Compound, Symmetry, Theory, Remark, Bulk/shear modulus ratio, Speed of sound (longitudinal) [km s⁻¹], Transverse sound velocity [km s⁻¹], Debye-averaged speed of sound [km s⁻¹], Characteristic Debye temperature Θ [K], Glass limit of κ_lat [W/(m·K)]
tetragonal Y₂CuZn₃Al₄, P-4m2, r2SCAN, "metallic, and in good metals electrons carry most of the heat", 1.89, 5.49, 3.06, 3.41, 387, 0.94